When MgPtPdGa intermetallic (No. 47) is calculated with MACE-MPA-0 (machine-learned potential), the shear modulus (Hill average) is 48.38 GPa, the Young's modulus (Hill average) is 129.3 GPa, the Poisson's ratio (Hill average) is 0.337, the longitudinal speed of sound in a polycrystal is 4.272 km/s, the transverse speed of sound in a polycrystal is 2.119 km/s and the elastic Debye temperature is 285.6 K. When ordered BaGe1.5Sn0.5 (No. 25) is calculated with PET-OMat-S (machine-learned potential), the shear modulus (Hill average) is 14.81 GPa, the Young's modulus (Hill average) is 38.97 GPa, the Poisson's ratio (Hill average) is 0.316, the longitudinal speed of sound in a polycrystal is 3.176 km/s, the transverse speed of sound in a polycrystal is 1.649 km/s and the elastic Debye temperature is 174.8 K. When CaSn intermetallic (No. 63) is calculated with PET-OMAD-S (machine-learned potential), the shear modulus (Hill average) is 22.30 GPa, the Young's modulus (Hill average) is 56.07 GPa, the Poisson's ratio (Hill average) is 0.257, the longitudinal speed of sound in a polycrystal is 3.893 km/s, the transverse speed of sound in a polycrystal is 2.226 km/s and the elastic Debye temperature is 238.9 K. When the barium magnesium arsenide BaMgAs2 (No. 187) is calculated with SevenNet-0 (machine-learned potential), the shear modulus (Hill average) is 12.31 GPa, the Young's modulus (Hill average) is 33.46 GPa, the elastic constant C11 is 58.29 GPa, the elastic constant C12 is 29.21 GPa, the elastic constant C13 is 28.02 GPa and the elastic constant C33 is 68.19 GPa. We ran PET-OMat-S (machine-learned potential) on TiPtNi2 intermetallic (No. 123) and found that its shear modulus (Hill average) is 104.7 GPa, its Young's modulus (Hill average) is 270.1 GPa, its elastic constant C11 is 316.9 GPa, its elastic constant C12 is 175.3 GPa, its elastic constant C13 is 161.8 GPa and its elastic constant C33 is 303.1 GPa. When Sr2AuO2Br (No. 166) is calculated with MACE-MPA-0 (machine-learned potential), the shear modulus (Hill average) is 14.39 GPa, the Young's modulus (Hill average) is 38.86 GPa, the elastic constant C11 is 69.84 GPa, the elastic constant C12 is 35.56 GPa, the elastic constant C13 is 25.10 GPa and the elastic constant C33 is 77.89 GPa. When Pd7Sn intermetallic (No. 225) is calculated with GFN1-xTB (tight binding), the shear modulus (Hill average) is 32.97 GPa, the Young's modulus (Hill average) is 92.80 GPa, the elastic constant C11 is 188.8 GPa, the elastic constant C12 is 155.5 GPa, the elastic constant C44 is 51.95 GPa and the Poisson's ratio (Hill average) is 0.407. We ran SevenNet-l3i5 (machine-learned potential) on SrCoO6I (No. 149) and found that its shear modulus (Hill average) is 35.42 GPa, its Young's modulus (Hill average) is 89.63 GPa, its elastic constant C11 is 128.9 GPa, its elastic constant C12 is 44.17 GPa, its elastic constant C13 is 34.06 GPa and its elastic constant C33 is 97.48 GPa. When the barium gold silicide BaAu2Si2 (No. 139) is calculated with PET-MAD-S 1.6 (machine-learned potential), the shear modulus (Hill average) is 37.04 GPa, the Young's modulus (Hill average) is 96.05 GPa, the elastic constant C11 is 107.9 GPa, the elastic constant C12 is 52.74 GPa, the elastic constant C13 is 65.48 GPa and the elastic constant C33 is 133.9 GPa. We ran SevenNet-l3i5 (machine-learned potential) on ordered Ga0.4Al0.6P0.6Sb0.4 (No. 160) and found that its shear modulus (Hill average) is 30.38 GPa, its Young's modulus (Hill average) is 78.59 GPa, its elastic constant C11 is 106.6 GPa, its elastic constant C12 is 41.44 GPa, its elastic constant C13 is 39.27 GPa and its elastic constant C33 is 118.2 GPa. When the niobium vanadium nitride NbVN2 (No. 26) is calculated with SevenNet-0 (machine-learned potential), the shear modulus (Hill average) is 104.5 GPa, the Young's modulus (Hill average) is 280.9 GPa, the Poisson's ratio (Hill average) is 0.344, the longitudinal speed of sound in a polycrystal is 7.904 km/s, the transverse speed of sound in a polycrystal is 3.851 km/s and the elastic Debye temperature is 595.3 K. We ran rigid-ion Morse (force field) on SrCaSc4O8 (F-43m) and found that its shear modulus (Hill average) is 36.17 GPa, its Young's modulus (Hill average) is 99.83 GPa, its highest zone-centre vibration of the computed cell is 792.1 cm⁻¹, its energy of mixing from CaSc2O4 and SrSc2O4 in the Fd-3m structure is 5.611 meV/atom, its Poisson's ratio (Hill average) is 0.380 and its longitudinal speed of sound in a polycrystal is 7.112 km/s. We ran MACE-MPA-0 (machine-learned potential) on the magnesium lutetium aluminum oxide MgLuAlO4 (No. 74) and found that its shear modulus (Hill average) is 76.15 GPa, its Young's modulus (Hill average) is 195.8 GPa, its Poisson's ratio (Hill average) is 0.285, its longitudinal speed of sound in a polycrystal is 6.549 km/s, its transverse speed of sound in a polycrystal is 3.589 km/s and its elastic Debye temperature is 525.6 K. We ran GGA-PBEsol on Ba2CN2BrI (No. 8) and found that its shear modulus (Hill average) is 7.73 GPa, its Young's modulus (Hill average) is 20.91 GPa, its Poisson's ratio (Hill average) is 0.353, its longitudinal speed of sound in a polycrystal is 2.764 km/s and its transverse speed of sound in a polycrystal is 1.316 km/s. When TaCoCuAl intermetallic (No. 216) is calculated with GGA-PBEsol, the shear modulus (Hill average) is 60.46 GPa, the Young's modulus (Hill average) is 165.0 GPa, the elastic constant C11 is 242.7 GPa, the elastic constant C12 is 183.9 GPa, the elastic constant C44 is 97.63 GPa and the Poisson's ratio (Hill average) is 0.365. When TiSi2-type RuAl2 is calculated with GGA-PBEsol, the shear modulus (Hill average) is 109.8 GPa, the Young's modulus (Hill average) is 273.8 GPa, the energy relative to the I4/mmm structure is -28.21 meV/atom, the Poisson's ratio (Hill average) is 0.246, the longitudinal speed of sound in a polycrystal is 7.221 km/s and the transverse speed of sound in a polycrystal is 4.189 km/s.